DFT (r2SCAN) gives Ge impurity at the Σ9 (114)[1-10] symmetric tilt grain boundary in face-centered cubic Rh (replacing the least crowded rhodium atom, one solute atom for every 1.23 nm²) (remark: this method missed its lab check) a dopant or impurity segregation energy, bulk Rh substitutional site as zero (negative if trapped) of -0.08 eV.